DFT results

- CaCd<sub>2</sub>ZnO<sub>4</sub> in Cm: PBEsol (remark: doubtful: it includes the strain energy of another functional's geometry) energy relative to the Pm order with 46% unlike pairs -9.246 meV/atom